First-principles data

In experiments on Mg(OH)2 (P-3m1), the cohesive energy is 2005.9 kJ/mol (298.15 K, atomisation enthalpy at 298 K). According to r2SCAN, brucite (Mg(OH)2) has a cohesive energy (Ec) of 4.28 eV/atom.

Experiment gives CrSi2 (P6222) a smallest direct gap of 0.67 eV (optical absorption). According to B3LYP, hexagonal CrSi2 has a calculated smallest valence-to-conduction band separation at the same k-point of 1.92 eV.

According to revPBE, CsOH (Cmc21, no. 36) has an atomic volume of 30.3 Å³ per atom.

According to r2SCAN, Ta2NiS5 (Cmcm) has a cohesive energy (Ec) of 5.49 eV/atom.